Crystal	Symmetry	System	Theory	Electron work function [eV]
Hg5Pb	Pmmn	(110) surface	r²SCAN+rVV10	4.31
(101)-oriented MgPRh2 surface	#62	-	r2SCAN meta-GGA	3.94
(201)-oriented GeMn2Pt5 surface	#55	-	r²SCAN+rVV10	5.10
(112)-oriented Ca2Ga7Pd surface	#115	-	r2SCAN meta-GGA	3.98
(100)-oriented Bi5Fe2O12 surface	#12	-	r2SCAN meta-GGA	4.36
ZrCoP	Pnma	(013) surface, no spin	r2SCAN meta-GGA	3.78
(015)-oriented NbPd2 surface	#71	-	r2SCAN meta-GGA	4.54
(100)-oriented Dy11In9Ni4 surface	#65	spin polarization neglected	r2SCAN meta-GGA	2.99
(0001)-oriented 1T-HfTe2 surface	-	-	r2SCAN meta-GGA	4.81
(0001)-oriented CuFeO3 surface	#148	-	r2SCAN meta-GGA	5.65
(102)-oriented BiO2Sc2 surface	#139	-	r²SCAN+rVV10	3.69
Nb4CrSi3	I4/mcm	(100) surface	r2SCAN meta-GGA	4.40
(111)-oriented Cu3Au-type MnZn3 surface	-	-	r2SCAN meta-GGA	4.47
SrPdSnSb	Cmcm	(001) surface	r²SCAN+rVV10	3.80
(114)-oriented Pt2SbSc5 surface	#140	-	r2SCAN meta-GGA	3.47
BaSrZn	P4/nmm	(001) surface	r²SCAN+rVV10	2.65